Computed values

AgCuSn in I4/mmm was studied in GGA-PBE, where its lattice parameter a equals 4.216 Å, its c lattice constant equals 12.76 Å, its ρ_calc equals 8.493 g/cm3, its mean NN distance equals 2.740 Å and its separation of the closest pair of atoms equals 2.711 Å. The (100) face of Cs2ZrPAs in Immm (7.8 Å film) was studied in GGA-PBE, where its mean NN distance equals 2.942 Å, its z_max − z_min of the slab's atomic positions equals 6.074 Å and its separation of the closest pair of atoms equals 2.431 Å. Within RPBE, the (001) face of FeB-type TiSi (7.4 Å film) is found to have a DOS within ~0.2 eV of EF of 1.028 states/eV per atom. Within r²SCAN, a slab cut parallel to the (110) plane of PdNi3 (about 8 Å thick ({111} on the underlying cubic axes)) is found to have a work function of 4.85 eV.